Simulation summary

When Co3B(121) surface (space group Pnma, no. 62) is calculated with DFT-r2SCAN, the surface energy σ is 2.64 J/m2.
We ran DFT-r2SCAN on the (100) surface of Zr4NbGa3 (space group I4/mcm) and found that its surface energy σ is 1.94 J/m2.